Computed values

Compound; Space group; System; Theory; Remark; Result
reduced-density amorphous InGaZnO4 (ρ = 4.75 g cm⁻³); -; "O atom (neighbours Ga at 1.92 Å (which has 3 O), Zn at 2.09 Å (4 O), In at 2.22 Å (4 O), In at 2.25 Å (5 O); 2.49 Å from the defect) at an O vacancy holding one H (charge +1; as H on metal; the missing O was bonded to 2 In and 1 Ga; nearest metals Ga at 1.7 Å, In at 2.0 Å, In at 2.4 Å, Ga at 3.3 Å and Zn at 3.8 Å)"; HSE06 ΔSCF on r2SCAN geometries; "not checked against measurements; a learned potential made the glass; without the cell's charged background, about 0.2 eV higher per unit of positive charge"; ΔBE(O 1s) relative to the O mean in the defect-free film 0.61 eV
GaN(0001) with an overlayer of Al2O3; -; "O atom (bonded to 2 Al at 1.80 to 1.81 Å and 1 Ga at 2.05 Å; 1.5 Å from the defect's centre; 0.8 Å into the amorphous Al2O3 from the interface at the Ga face (0001) of GaN) at an O vacancy (charge +2; 0.8 Å into the amorphous Al2O3 from the interface at the Ga face (0001) of GaN) in a stack"; r2SCAN ΔSCF on HSE06 geometries; "atoms' shifts narrowly missed their lab check; one small model of the interface; the glass has partly ordered; includes a wider rearrangement of the stack"; ΔEB(O 1s) relative to the same atom in the defect-free system 1.71 eV
alpha-quartz SiO2; P3221; Hf on Si's site next to a vacancy of Si, charge 0, atom: O with 2 O at 1.44 to 1.48 Å and 1 Hf at 2.44 Å, part of the defect; HSE06 ΔSCF on r2SCAN geometries; such values missed their lab check; O 1s core-level shift relative to the perfect crystal 4.25 eV
amorphous In-Ga-Zn-O (In:Ga:Zn = 2:3:1); -; "O atom (neighbours Ga at 1.79 Å (which has 4 O), Zn at 1.91 Å (4 O), In at 2.16 Å (4 O); 3.14 Å from the defect) at an O vacancy holding one H (charge -1; as H on metal; the missing O was bonded to 1 In and 2 Ga; nearest metals Ga at 1.8 Å, Ga at 1.8 Å, In at 2.1 Å, Ga at 3.6 Å and Ga at 3.6 Å)"; LAK ΔSCF on r2SCAN geometries; "not checked against measurements; a learned potential made the glass; it may ionize in a larger cell; metals trap two of the electrons, and in HSE06 such forms are almost never as stable as charge +1; without the cell's charged background, about 0.2 eV higher per unit of positive charge"; ΔBE(O 1s) relative to the O mean in the defect-free film -0.65 eV
amorphous ZrO2 on amorphous Al2O3; -; "O atom (bonded to 2 Zr at 1.97 to 2.00 Å with an angle of 144°; 6.2 Å from the defect's centre; 5.1 Å into the amorphous ZrO2 from the interface) at an O vacancy (charge 0; 1.7 Å into the amorphous ZrO2 from the interface) in a stack"; PBEsol ΔSCF on HSE06 geometries; "atoms' shifts narrowly missed their lab check; one small model of the interface"; "oxygen 1s binding energy minus its average over the interior of the amorphous ZrO2 lacking the defect -0.34 eV; O 1s core-level shift in the initial-state approximation, relative to the average for atoms inside the amorphous ZrO2 in the absence of the defect -0.27 eV; final-state shift ΔEFS(O 1s) vs. the mean line inside a-ZrO2 without the defect -0.07 eV"
alpha-quartz GeO2; -; Ge vacancy (V_Ge), charge -2, atom: O with 1 O at 1.48 Å and 1 Ge at 1.82 Å, part of the defect; r2SCAN ΔSCF; "such values missed their lab check; less sure, as charge may have moved towards the hole"; "O 1s core-level shift relative to the perfect crystal 0.27 eV; final-state relaxation contribution to the O 1s BE shift from the perfect-lattice value -0.17 eV"
amorphous-Al2O3/β-Ga2O3(-201) stack; -; "O atom (bonded to 1 Al at 1.81 Å and 3 Ga at 2.02 to 2.12 Å; 1.3 Å into the β-Ga2O3 from the interface) in a stack"; r2SCAN ΔSCF on HSE06 geometries; "atoms' shifts narrowly missed their lab check; one small model of the interface; the glass has partly ordered"; O 1s core-level shift relative to the mean binding energy inside the β-Ga2O3 0.14 eV
C-type Y2O3; -; Si–O defect pair (Si_Y–O_i), charge +1, on the Y site with 6 O at 2.25 to 2.33 Å, atom: O with 1 O at 1.47 Å, 1 Si at 1.75 Å and 2 Y at 2.62 to 2.82 Å, part of the defect; HSE06 ΔSCF on r2SCAN geometries; such values missed their lab check; O 1s core-level shift relative to the perfect crystal 4.01 eV
(-111) face of monoclinic-phase HfO2 hydroxylated to 2.3 terminal and 2.3 bridging OH nm⁻² with 2.3 coadsorbed H2O nm⁻²; -; "O atom (in CHO2; bonded to C, and to Hf of the surface) of reacted HCOOH (split into CHO2 (on Hf) and H (on O)), 0.76 nm⁻² coverage"; HSE06 ΔSCF on r2SCAN+rVV10 geometries; "not checked against measurements; other products may be lower"; O 1s XPS chemical shift referenced to the O atom bonded to C in the free HCOOH molecule -1.98 eV
hydroxylated rutile SnO2(110), with 4.7 terminal OH and 4.7 bridging OH per nm²; -; "O atom (in ClMoO2; bonded to Mo; accepting an H bond from O; one of 2 alike) of the adsorbed product of the step O-H* + MoO2Cl2 → O-MoO2Cl* + HCl, coverage 0.78 per nm²"; r2SCAN ΔSCF on r2SCAN+rVV10 geometries; "not checked against measurements; the product may have lower forms"; "O 1s XPS chemical shift referenced to the O atom bonded to Mo in the free MoO2Cl2 molecule -2.42 eV; initial-state component of the O 1s binding energy shift with respect to O bound to Mo in gaseous MoO2Cl2 -1.31 eV; core-hole screening part of the O 1s CLS relative to O bonded to Mo in an isolated MoO2Cl2 molecule -1.11 eV"
amorphous In-Ga-Zn-O (In:Ga:Zn = 10:1:1); -; O atom (neighbours In at 2.08 Å (which has 5 O), In at 2.11 Å (6 O), In at 2.16 Å (6 O)), undefected host, quenched structure no. 2; r2SCAN ΔSCF; "not checked against measurements; a learned potential made the glass"; ΔBE(O 1s) relative to the O mean in the defect-free film -0.65 eV
amorphous In-Ga-Zn-O (In:Ga:Zn = 1:3:2); -; "O atom (neighbours Ga at 1.81 Å (which has 4 O), Ga at 1.82 Å (4 O); 3.42 Å from the defect) at an O vacancy holding one H (charge -1; as H on metal; the missing O was bonded to 1 In, 1 Ga and 1 Zn; nearest metals Zn at 1.5 Å, Ga at 1.6 Å, In at 2.4 Å, Ga at 3.1 Å and Zn at 3.3 Å)"; HSE06 ΔSCF on r2SCAN geometries; "not checked against measurements; a learned potential made the glass; the structure isn't a minimum in HSE06; metals trap two of the electrons, and in HSE06 such forms are almost never as stable as charge +1; without the cell's charged background, about 0.2 eV higher per unit of positive charge"; ΔBE(O 1s) relative to the O mean in the defect-free film -0.68 eV
amorphous InZnO_x (In/Zn = 1/3); -; "O atom (neighbours Zn at 1.97 Å (which has 4 O), Zn at 2.01 Å (4 O), Zn at 2.01 Å (4 O), Zn at 2.07 Å (4 O); 2.76 Å from the defect) at interstitial H (charge -1; as H on metal; nearest metals Zn at 1.6 Å, Zn at 1.9 Å, In at 2.7 Å, Zn at 2.9 Å and Zn at 2.9 Å)"; r2SCAN ΔSCF; "not checked against measurements; a learned potential made the glass; usually not the lowest form at this charge; includes a lasting rearrangement of the glass; without the cell's charged background, about 0.2 eV higher per unit of positive charge"; ΔBE(O 1s) relative to the O mean in the defect-free film -0.47 eV
amorphous InZnO_x (In/Zn = 2/1); -; O atom (neighbours In at 2.13 Å (which has 6 O), In at 2.17 Å (5 O), In at 2.18 Å (5 O), In at 2.24 Å (5 O)), undefected host, quenched structure no. 2; LAK ΔSCF on r2SCAN geometries; "not checked against measurements; a learned potential made the glass"; ΔBE(O 1s) relative to the O mean in the defect-free film -0.09 eV
amorphous In-Ga-Zn oxide (In:Ga:Zn = 3:1:2); -; "O atom (neighbours Ga at 1.84 Å (which has 4 O), Ga at 1.87 Å (4 O), Ga at 2.04 Å (5 O); H at 2.11 Å; 2.11 Å from the defect) at interstitial H (charge -1; as H on metal; nearest metals In at 1.7 Å, Ga at 1.9 Å, Zn at 2.9 Å, Ga at 3.0 Å and Ga at 3.2 Å)"; HSE06 ΔSCF on r2SCAN geometries; "not checked against measurements; a learned potential made the glass; usually not the lowest form at this charge; without the cell's charged background, about 0.2 eV higher per unit of positive charge"; ΔBE(O 1s) relative to the O mean in the defect-free film -0.08 eV
monoclinic HfO2(001) film on an amorphous SiO2 substrate; -; "O atom (bonded to 4 Hf at 2.11 to 2.52 Å; 2.5 Å from the defect's centre; 2.6 Å into the monoclinic HfO2 from the interface) at an O vacancy (charge 0; 1.5 Å into the monoclinic HfO2 from the interface) in a stack"; PBEsol ΔSCF on HSE06 geometries; "atoms' shifts narrowly missed their lab check; one small model of the interface"; "ΔEB(O 1s) relative to the same atom in the defect-free system 0.04 eV; contribution of initial-state effects to the oxygen 1s XPS shift compared with the same atom without the defect 0.16 eV; final-state term of ΔEB(O 1s) relative to the same atom in the defect-free model -0.12 eV"